reaction RuOBr2(g) → RuBr2(g) + O(g) by r2SCAN-D4//ωB97X-D3(BJ) (remark: not checked against measurements; a ground state's spin is unsure) -> bond dissociation energy at 0 K 4.66 eV
the gas-phase dissociation WFCl3 → WFCl2 + Cl by r2SCAN-D4//ωB97X-D3(BJ) (remark: not checked against measurements) -> bond dissociation energy at 0 K 3.96 eV
reaction RuOCl4(g) → RuCl4(g) + O(g) by ωB97M-V//ωB97X-D3(BJ) (remark: not checked against measurements; unsure, as CCSD(T) disagrees; a ground state's spin is unsure) -> bond dissociation energy at 0 K 2.89 eV
the gas-phase dissociation SiMe2(OSiH3) → SiMe2 + SiH3O by r2SCAN-D4//ωB97X-D3(BJ) (remark: not checked against measurements) -> bond dissociation energy at 0 K 4.66 eV